vacancy-ordered double perovskite Cl₆Cs₂Pt [Fm-3m, #225], +1.6% axial strain along [110] at fixed cross-section
functional: GLLB-SC
remark: doubtful
directionally averaged hole effective mass (harmonic mean): 4.527 m_0

AgAl₂CuTe₄ [Aem2, #39]
functional: DFT-PBEsol
remark: doubtful: the gap is so narrow that the bands may be inverted
directionally averaged hole effective mass (harmonic mean): 0.447 m_0

C₁₃H₁₂Cl₂N₂OZn [P-1, #2]
functional: HSE06+D3
remark: doubtful
directionally averaged hole effective mass (harmonic mean): 6.596 m_0

CsRbLi2Te2 [P4mm]
functional: DFT (r2SCAN)
directionally averaged hole effective mass (harmonic mean): 0.804 m_0
modulus of rigidity (Hill average): 9.43 GPa
E_Hill: 23.97 GPa
second-order elastic constant C11: 34.56 GPa
second-order elastic constant C12: 8.61 GPa